Computed values

[transition-state theory on rev-vdW-DF2//r²SCAN+rVV10 (no better than guessing on published processes)] bare Cu(111) versus amorphous SiO2 with 4.1 OH per nm², initial uptake of (cyclopentadienyl)trimethoxohafnium after the inhibitor (dimethylamino)trimethylsilane (100 Pa; a full layer wherever it stays), precursor at 10 Pa (remark: this method missed its lab check on sticking probabilities; first steps on ideal surfaces, not a film's selectivity; one patch of a glass that a learned potential made; the limits are for a further step that takes 1 s or no time; the slab has a lower form; this approach missed its lab check on selectivity; uptake on SiO2 is rough): lower limit of log10 of the uptake rate on Cu(111) over that on SiO2 (150 °C) = 14.4, lower limit of log10 of the uptake rate on Cu(111) over that on SiO2 (250 °C) = 10.2, upper limit of log10 of the uptake rate on Cu(111) over that on SiO2 (150 °C) = 15.6, upper limit of log10 of the uptake rate on Cu(111) over that on SiO2 (250 °C) = 13.2
[DFT-r2SCAN] Mn at the Mo Σ3 (112) symmetric tilt GB with [1-10] tilt axis (bcc), areal solute density 1/0.73 nm⁻² (remark: this method missed its lab check): segregation energy from a substitutional site in bulk Mo (negative if bound) (most stable site) = -0.08 eV
[r²SCAN + spin-orbit coupling + a Boltzmann size-effect model] LiRhIn2 in Fm-3m, averaged over orientations, single crystal with fully diffuse surfaces (remark: not checked against measurements; its bulk resistivity comes from a calculation that missed its lab check): square-wire resistivity at 295 K (5 nm wide) = 27.5 μΩ cm, square-wire resistivity at 295 K (10 nm wide) = 18.1 μΩ cm, square-wire resistivity at 295 K (20 nm wide) = 13.3 μΩ cm, square-wire resistivity at 295 K (50 nm wide) = 10.6 μΩ cm
[HSE06 on r²SCAN geometries] a-InGaZnO (In:Ga:Zn = 3:2:1), In atom (neighbours O at 2.05, 2.07, 2.23 and 2.52 Å; nearest metal Ga at 2.96 Å; 2.4 Å from the defect) with the most spin in its sphere at an O vacancy holding one H (charge 0; as H on metal; the missing O was bonded to 2 In, 1 Ga and 1 Zn; nearest metals Ga at 1.9 Å, In at 2.4 Å, Zn at 2.5 Å, In at 2.6 Å and In at 3.6 Å) (remark: not checked against measurements; a learned potential made the glass; it may ionize in a larger cell; this method's Ga and In couplings were 30 to 70% too small in two measured radicals; the isotropic part lacks core polarization; this form is never the stable one in HSE06): isotropic ¹¹⁵In hyperfine coupling = 5352 MHz, principal ¹¹⁵In hyperfine value (smallest in size) = 5245 MHz, principal ¹¹⁵In hyperfine value (middle in size) = 5251 MHz, principal ¹¹⁵In hyperfine value (largest in size) = 5561 MHz
[r²SCAN+rVV10] 4-atom Al nanocluster on Ru(0001) with O occupying 25% of the hcp hollows in a (2×2) superstructure, adsorbed without reacting with the surface (remark: this method missed its lab check; a larger cell may hold a lower, longer shape; rests on an intact structure that is metastable against reacting with the surface; the slab's magnetism may be an artefact): energy of the heaped or upright form less the flat-lying form = 0.96 eV
[harmonic transition-state theory on rev-vdW-DF2] AlH2(CH2CHCH2)* → AlH2* + CH2CHCH2* on Al/Rh-terminated RhAl(110) (remark: this method missed its lab check on barriers): log10 of the forward rate constant in s⁻¹ (200 °C) = 7.6, log10 of the forward rate constant in s⁻¹ (300 °C) = 8.1, log10 of the forward rate constant in s⁻¹ (400 °C) = 8.5, log10 of the backward rate constant in s⁻¹ (300 °C, per site at unit coverages) = 7.9, log10 of the reaction probability per collision from the gas (300 °C) = 0.0
[HSE06-D3(BJ)//r²SCAN+rVV10] SnF4 surface with (001) orientation, reaction Sn* + 4 F* + 2 Hhfac(g) → Sn vacancy + SnF2(hfac)2(g) + 2 HF(g) at a top Sn atom (originally bonded to 6 F), 1.65 nm² surface cell (remark: r2SCAN+rVV10 missed its lab check on which materials etch): overall reaction energy per atom removed = 3.37 eV
[transition-state theory on rev-vdW-DF2//r²SCAN+rVV10] H-covered Si(001)-2×1 with unrebonded SB steps, reaction SnCl4(g) + H* → SnCl3* + HCl(g) (exchange with a surface group; the two bonds swap partners) at a surface Si atom at a step's edge, 4.73 nm² cell (remark: not checked against measurements): log10 of the rate constant of crossing the barrier in s⁻¹ (from the adsorbed state, 800 °C) = 6.4, log10 of the rate constant of crossing the barrier in s⁻¹ (from the adsorbed state, 1000 °C) = 7.5